{"compound": "Ga₂AlAsSb₂", "space_group": "Pm, monoclinic", "system": "Sn replacing Ga (site 3 of 4), on 1 of 8 sublattice sites", "method": "SevenNet-0 (machine-learned potential)", "substitutional energy [eV]": 0.49}
{"compound": "Sc₄HfN₄ (scandium hafnium nitride)", "space_group": "R-3m, rhombohedral", "system": "(10-11) surface plane, 8.2 Å thick film", "method": "r2SCAN", "work function φ [eV]": 3.47}